Calculated properties

Calculations on C₁₆H₂₀Br₆N₆O₂Re (P-1, No. 2) with r²SCAN+rVV10 yield a nearest-neighbour bond length d(N–H) of 1.04 Å, a nearest-neighbour bond length d(C–H) of 1.08 Å, a shortest N–N bond length of 1.31 Å, a nearest-neighbour bond length d(C–N) of 1.36 Å, a nearest-neighbour bond length d(C–O) of 1.38 Å and a nearest-neighbour bond length d(H–Br) of 2.23 Å.
With r²SCAN+U, we obtain for CsCuRhF6 (Imma) a nearest-neighbour bond length d(Cu–F) of 1.89 Å, a nearest-neighbour bond length d(Rh–F) of 1.97 Å and a nearest-neighbour bond length d(Cs–F) of 3.06 Å.